DFT results

## delta′-SrSiO<sub>3</sub> (P2<sub>1</sub>/c), Sr self-interstitial
r2SCAN with HSE06 band edges results
remark: further charges may be stable
charge-state transition level (+2/+1) referenced to the VBM: 4.88 eV
charge-state transition level (+2/+1) under the CBM: 1.62 eV
charge-state transition level (+1/0) referenced to the VBM: 4.88 eV
charge-state transition level (+1/0) under the CBM: 1.62 eV